Compound	Case	Functional	Remark	Isotropic component of the aluminum-27 hyperfine interaction [MHz]	b(²⁷Al) = (A_∥ − A_iso)/2 [MHz]
2H-aluminum nitride	B–Be defect pair (B_Al–Be_Al), charge 0, spin 1/2, about C1 symmetry, nucleus: Al with 4 N at 1.87 to 1.95 Å, 1.95 Å from the atom with the most spin	HSE	the isotropic part lacks core polarization	-26.3	0.83